Simulation summary

According to GGA-PBE, InKRb2F6 [Fm-3m] has a formation energy of -2.7 eV per atom. According to r2SCAN+U, Cs2Cr2O5 [I213] has a formation energy of -2.0 eV per atom. At the r²SCAN level, BeNi6Si2 [P-62m] (ISPIN = 1) shows a formation energy of -0.4 eV per atom. At the r²SCAN level, U2GdO6F [Aem2] shows a formation energy of -3.7 eV per atom. According to r²SCAN, ThNBr [P4/nmm] (ISPIN = 1) has a formation energy of -2.2 eV per atom. According to r2SCAN+rVV10, TcNbPbKO6 [Ima2] has a formation energy of -2.1 eV per atom. At the r²SCAN level, Ni9Ti2Hf [R-3m] shows a formation energy of -0.5 eV per atom. At the r²SCAN level, Co8Mn5Ge3 [R-3m] shows a formation energy of -0.2 eV per atom.